DFT results

crystal	space group	case	method	remark	result	experiment
Cr₅V	Cmmm, No. 65	(010) surface plane, 18.0 Å thin film	rev-vdW-DF2	-	density of states within about 0.2 eV of the Fermi level 0.756 states/eV per atom	-
ZnNaSb	P4/nmm, No. 129	neutral native Na interstitial (Naᵢ), -1.5% biaxial (001) strain, 24-atom supercell, elemental reference states	PET-OMAD-S (machine-learned potential)	-	defect formation energy 0.90 eV	-
Co₄Rh₇RuMo₄	Fmm2, No. 42	-	HSE06	-	density of states within about 0.4 eV of the Fermi level 0.625 states/eV per atom; energy of mixing from MoRu2Co and MoRh2Co in the Pmm2 structure 194.5 meV/atom	-
tetragonal PbTiO3	P4mm	Sb substituting for Ti, 1 in 8	r2SCAN	-	lattice constant a 3.916 Å; lattice constant c 4.189 Å; mean distance from the doped site to its 5 nearest neighbours 1.966 Å; change in volume per atom -2.995 %	-
3C-SiC	F-43m, No. 216	vanadium incorporated on the Si sublattice, 12.5% V-doped	TM	-	computed widest gap near the Fermi level 1.474 eV; computed gap between filled and empty levels 0.000 eV	undoped SiC (3C, F-43m): band gap 2.36 eV (approximate)
Pd₂IrMg₆	P-3m1, No. 164	neutral Mg-site vacancy (VMg) (next to 1 Ir, 3 Mg and 3 Pd), supercell of 36 atoms	r2SCAN	-	mean outward shift of the defect site's first shell of neighbours -0.468 Å; largest shift of a host atom 1.063 Å	-
YRuO3	Pnma	-	HSEsol	-	net moment 0.20 μB/atom	-
In₂AuSc₃	P4/mmm, No. 123	Sn incorporated on the In sublattice (SnIn), sublattice concentration 1/8	PBEsol	-	substitution energy -0.32 eV	-
IrV₂Ti₂	I4/mmm, No. 139	(101) surface plane, 11.9 Å thin film	BLYP	-	work function 2.33 eV	-
Ti₄Zr₂NbHfAs₄	Amm2, No. 38	-	PBEsol	-	density of states within about 0.4 eV of the Fermi level 0.627 states/eV per atom; shear modulus (Hill average) 72.62 GPa; Young's modulus (Hill average) 188.7 GPa; highest zone-centre vibration of the computed cell 364.4 cm⁻¹; energy of mixing from HfZrTi2As2 and NbZrTi2As2 in the Cmcm structure -2.191 meV/atom; Poisson's ratio (Hill average) 0.299	-
NbHfBa₂O₆	Fm-3m, No. 225	-	r2SCAN	-	volume 14.1 Å³/atom	-
Pb₂MgSSe₂	Imm2, No. 44	-	r2SCAN	-	mean electron mass 0.24 m_e	-
Sn₃InAg	C2/m, No. 12	(001) surface plane, 5.8 Å thin film	PBEsol	-	work function 4.21 eV	-
Sn₂CdAs₂	R-3m, No. 166	(11-20) surface plane, 8.1 Å thin film	r2SCAN	-	mean distance to the nearest neighbour 2.694 Å; distance between the film's outermost nuclei 6.235 Å; shortest distance between two atoms 2.638 Å	-
VOF₂	Imm2, No. 44	isolated sheet, 3L	BEEF-vdW	-	electron affinity 6.13 eV	-
Zn₄PdHf	P6/mmm, No. 191	Li incorporated on the Zn sublattice (LiZn), sublattice concentration 1/24	r2SCAN	-	density of states within about 0.4 eV of the Fermi level 0.317 states/eV per atom	-
MgCd2Sc3Ta3	Fmm2	-	r2SCAN	doubtful: it includes the strain energy of another functional's geometry	energy of mixing from MgScTa and CdScTa in the I4mm structure -14.34 meV/atom	-
Bi₃SbS₂Te₄	Pm, No. 6	-	rVV10	-	bulk modulus 31 GPa	-
Al₅FeSc	P4/mmm, No. 123	neutral Sc-on-Al antisite defect (ScAl) (12-fold site), supercell of 28 atoms	LDA	doubtful: the average over energy may be far from the value at the Fermi level itself, and can even change the other way	density of states within about 0.4 eV of the Fermi level 0.515 states/eV per atom	-
GaYSe₂	R-3m, No. 166	(11-20) surface plane, 6.0 Å thin film	WC	-	electron affinity 3.54 eV	-
B2 FeCo	-	Zn incorporated on the Fe sublattice (ZnFe), sublattice concentration 1/16	r²SCAN+rVV10	-	density of states within about 0.4 eV of the Fermi level 0.318 states/eV per atom; spin polarisation near the Fermi level -14.68 %; net spin moment of the cell 72.58 μB; largest spin moment on one atom 3.081 μB	-
Sc₃Se	I-4, No. 82	(100) surface plane, 11.0 Å thin film	HISS	-	density of states within about 0.2 eV of the Fermi level 0.762 states/eV per atom	-
CaZn2Al2	I4/mmm	(100) surface, 8.2 Å film	r2SCAN	doubtful	work function 3.95 eV	-
Cr₃B₂	P4/mbm, No. 127	neutral H in an interstitial position (Hᵢ), supercell of 30 atoms	PBEsol	-	density of states within about 0.4 eV of the Fermi level 0.765 states/eV per atom	-
Al₂MnGe	-	slab cut parallel to the (001) plane, slab thickness of about 8 Å, surface indexed in the ordered cell	PBEsol	doubtful	spin polarisation near the Fermi level -36.64 %	-
SnCdPbTe₃	P1, No. 1	neutral Cd-site vacancy (VCd) (site 1 of 2), supercell of 36 atoms	PBEsol	-	computed gap between filled and empty levels 0.000 eV	-
Sn₂In₂Ag	I4mm, No. 107	neutral In-on-Ag antisite defect (InAg), pure-element reservoirs, 25-atom supercell	PET-OMat-S (machine-learned potential)	-	defect formation energy 0.06 eV	-
Ga₂TiHf₃Si₄	Cm, No. 8	-	PET-MAD-S 1.6 (machine-learned potential)	-	highest zone-centre vibration of the computed cell 468.5 cm⁻¹; energy of mixing from Hf2GaSi2 and Ti2GaSi2 in the Immm structure 8.657 meV/atom	-
GaCu₂Mn	P4/mmm, No. 123	neutral Cu-on-Ga antisite defect (CuGa), supercell of 32 atoms	PBEsol	-	density of states within about 0.4 eV of the Fermi level 0.481 states/eV per atom; spin polarisation near the Fermi level -5.44 %; net spin moment of the cell 0.853 μB; largest spin moment on one atom 3.044 μB	-
NbSi₁₅N₁₆O₈	P1, No. 1	-	HSE06	-	lattice constant a 7.345 Å; lattice constant b 7.422 Å; lattice constant c 9.011 Å	-
LaGeI	P-3m1, No. 164	isolated sheet, 2L	rVV10	doubtful	work function 4.19 eV	-
CrNi6Sn	P4/mmm	Nb substituting for Cr, 1 in 4	r²SCAN+rVV10	-	density of states within about 0.4 eV of the Fermi level 0.898 states/eV per atom; spin polarisation near the Fermi level 31.00 %; net spin moment of the cell 7.495 μB; largest spin moment on one atom 2.568 μB	-